Simulation summary

HSE06 on r²SCAN+rVV10 geometries predicts that a free-standing (011) film of 6 cation layers cut from polar orthorhombic (Pca21) Hf0.5Zr0.5O2 (polar axis c, Hf and Zr in alternate planes, bare) (remark: this method missed its lab check; it may have no barrier to the lower form; only metastable; the k-mesh can miss a band edge) has a bulk-referenced ionization potential of the positively polarized surface of 7.24 eV and an E_vac − E_VBM(bulk) at the negative polar surface of 7.99 eV.
r²SCAN+rVV10 gives a freestanding nanosheet of polar Pmn2_1-phase HfO2 with (100) faces and 3 cation layers (indexed on a 3.4 × 5.1 × 3.8 Å cell, bare) (remark: not checked against measurements; it may have no barrier to the lower form; only metastable; the k-mesh can miss a band edge) an average ionization potential of the two surfaces of 5.20 eV, an E_ea averaged over the two sides of 2.22 eV and a theoretical band gap (counting any surface states) of 3.0 eV.
one-shot HSE06 on r²SCAN+rVV10 orbitals and geometries gives a free-standing (110) film of 8 cation layers cut from monoclinic (P21/c) ZrO2 (with 3 HF taken up on each face per 39 Å² cell) (remark: not checked against measurements; sensitive to the arrangement of H; the k-mesh can miss a band edge) an average ionization potential of the two surfaces of 8.78 eV, an E_ea averaged over the two sides of 3.27 eV and a theoretical band gap (counting any surface states) of 5.5 eV.
r²SCAN+rVV10 predicts that a free-standing (110) film of 8 cation layers cut from cubic (fluorite, Fm-3m) CeO2 (with 4 H2O taken up on each face per 42 Å² cell) (remark: the same calculation in HSE06 missed its lab check; sensitive to the arrangement of H; the k-mesh can miss a band edge) has a bulk-referenced ionization potential (average of the two surfaces) of 6.67 eV.
r²SCAN+rVV10 gives a (001)-oriented freestanding β-Ga2O3 (C2/m) film 6 cation layers thick (indexed on a 12.2 × 3.0 × 5.8 Å cell, 2×1 cell, with 1 × (O added as a peroxide) on each face per 37 Å² cell) (remark: the same calculation in HSE06 missed its lab check; the k-mesh can miss a band edge) a bulk-referenced ionization potential (average of the two surfaces) of 7.91 eV.